Calculated properties

| formula | symmetry | case | functional | remark | result |
|---|---|---|---|---|---|
| hexagonal Co | P63/mmc, hexagonal | free-standing 1.34 nm diameter [0001] nanowire, longitudinal transport at 300 K, 54 atoms per period, from projections onto atom-centered spheres | DFT-PBEsol | a lower magnetic state may have been missed; the k-mesh may miscount a channel | share of the ballistic conductance (on the undercoordinated atoms) 54.0 % |
| trigonal Pd2Al3 | P-3m1, trigonal | free-standing 1.48 nm thick (11-20) film, 7-layer slab at 300 K, current in the [0001] direction, from site projections within atomic spheres | DFT-r2SCAN | - | share of the ballistic conductance (layer 1 from the top, Al/Pd) 17.6 %; share of the ballistic conductance (layer 2 from the top, Al/Pd) 14.6 %; share of the ballistic conductance (layer 3 from the top, Al/Pd) 11.9 %; share of the ballistic conductance (layer 4 from the top, Al/Pd) 12.0 % |
| trigonal Ta2N | P-3m1, trigonal | free-standing 0.65 nm diameter [0001] nanowire, periodic Ta8N4 cell of 12 atoms, current parallel to the wire at 300 K, weighted by atomic-sphere projections | DFT-r2SCAN | magnetic here, unlike the bulk, perhaps spuriously; another spin state competes; very sensitive to the Fermi level | share of the ballistic conductance (on the undercoordinated atoms) 78.0 % |
| tetragonal NbAs | I41md, tetragonal | free-standing 2.95 nm thick (001) film, 20-atomic-layer film with inequivalent surfaces, ordered N overlayer (8.3 atoms nm⁻²) on the Nb-terminated top side, at 300 K, current parallel to the less conductive in-plane <100> axis, atomic-sphere projection | DFT-r2SCAN | - | share of the ballistic conductance (layer 6 from the top, As) 1.2 %; share of the ballistic conductance (layer 7 from the top, Nb) 7.0 %; share of the ballistic conductance (layer 8 from the top, As) 0.7 %; share of the ballistic conductance (layer 9 from the top, Nb) 4.2 %; share of the ballistic conductance (layer 10 from the top, As) 0.7 %; share of the ballistic conductance (layer 11 from the top, Nb) 4.7 % |
| orthorhombic RhSi | Pnma, orthorhombic | free-standing 0.84 nm diameter [001] nanowire, periodic Rh13Si13 cell of 26 atoms, current parallel to the wire at 300 K, weighted by atomic-sphere projections | DFT-r2SCAN | partly reconstructed from the ideal cut | share of the ballistic conductance (on the undercoordinated atoms) 80.0 % |
| cubic Au | Fm-3m, cubic | free-standing 5 nm thick (111) film, 21-layer slab at 300 K, current in the [10-1] direction, from site projections within atomic spheres | DFT-r2SCAN | - | share of the ballistic conductance (layer 13 from the top) 4.7 %; share of the ballistic conductance (layer 14 from the top) 4.8 %; share of the ballistic conductance (layer 15 from the top) 4.7 %; share of the ballistic conductance (layer 16 from the top) 4.7 %; share of the ballistic conductance (layer 17 from the top) 4.7 %; share of the ballistic conductance (layer 18 from the top) 4.7 % |